{"formula": "In31MoTe16Se32", "sg": "Cm", "xc": "r2SCAN+rVV10", "volume [Å³/atom]": 34}
{"formula": "IrSi7O16", "sg": "C2", "xc": "r2SCAN", "shear modulus [GPa]": 32, "Young's modulus [GPa]": 71}
{"formula": "Cu15Ga4Ge (copper gallium germanide)", "sg": "P4/mmm", "case": "(115) surface plane", "xc": "the study of adsorption in BEEF-vdW (on RPBE's structures)", "spread of the adsorption energy of OH over BEEF-vdW's ensemble [eV]": 0.25, "spread of the adsorption energy of Cl over BEEF-vdW's ensemble [eV]": 0.14, "spread of the adsorption energy of Cl less that of OH over BEEF-vdW's ensemble [eV]": 0.18}
{"formula": "BaCaAl4O8 (barium calcium aluminum oxide)", "sg": "Imm2", "xc": "the study of doping limits (r2SCAN, against HSE06's band edges)", "n-type doping limit below the conduction-band bottom [eV]": -0.02}
{"formula": "Sc3Cu4Ge4", "sg": "Immm", "case": "(121) surface", "xc": "r2SCAN", "surface energy [J/m2]": 1.3}
{"formula": "DyNiGe2", "sg": "Cmcm", "case": "(131) surface", "xc": "RPBE", "remark": "on (131), next to Dy and Ni", "energy of H2's fragments side by side in RPBE [eV]": 0.13}
{"formula": "KBiO2 (potassium bismuth oxide)", "sg": "C2/c", "xc": "r2SCAN+rVV10", "magnetic moment [μB/atom]": 0.0}
{"formula": "Cs2Te4O9", "sg": "I-42d", "xc": "r2SCAN", "density [g/cm³]": 5.08, "energy above competing phases [meV/atom]": -28, "cohesive energy [eV/atom]": 3.73}